| Crystal | Space group | Functional | Formation enthalpy [eV per atom] | experimental value |
|---|---|---|---|---|
| La3PuS4 | #12 | DFT-r2SCAN | -2.37 | - |
| CsNpO2(CO3) | P63/mmc | r2SCAN+U | -2.56 | - |
| GdNpPO | #26 | DFT-r2SCAN | -2.06 | - |
| SrMg2Sn2 | #11 | DFT-r2SCAN | -0.49 | - |
| Hf4RhCu | #123 | DFT-r2SCAN | -0.39 | - |
| Ni6RhPt5 | Immm | DFT-r2SCAN | -0.11 | - |
| Ag2MnGeS4 | #121 | DFT-r2SCAN | -0.50 | - |
| Cu2NiO4 | C2/c | r2SCAN+U | -0.68 | - |
| C13H14O5 | #4 | r2SCAN+rVV10 | -0.32 | - |
| Na3CePa2Te6 | #12 | r2SCAN+rVV10 | -1.21 | - |
| CaHg2 | #191 | DFT-r2SCAN | -0.53 | CaHg2 (phase not stated): formation enthalpy = -169 kJ/mol (298 K, Knudsen effusion mass spectrometry) |
| La3PSe2 | C2/c | r2SCAN+rVV10 | -2.18 | - |